Computed values

DFT (r2SCAN) predicts that cubic dysprosium oxide (remark: 4f moments left out) has a net magnetic moment μ of 0.00 μB per atom.
DFT (r2SCAN) predicts that GdMnAl4 (space group No. 63) has an average formation energy E_f for a vacancy set of 1.10 eV.
HSEsol predicts that NiV15Si8O56 (space group R3) (remark: the magnetic order is undecided) has a net magnetic moment μ of 0.06 μB per atom.
hybrid DFT (HSE06) predicts that a neutral O vacancy in ZrSnO4 (space group P2/c) (O-rich) has an energy of formation of 4.44 eV.
hybrid DFT (HSE06) gives ordered Mg0.2Hg0.8Te (space group No. 82) a calculated bandgap energy of 0.63 eV.
DFT-PBEsol gives the (130) surface of Ti4O5 (space group I4/m) a workfunction of 2.44 eV.
r²SCAN+rVV10 predicts that InAsSe (space group Pm) has a bulk modulus of 23 GPa.
DFT (r2SCAN) gives CaCu2Sn2 (space group No. 12) a formation enthalpy of -0.34 eV per atom.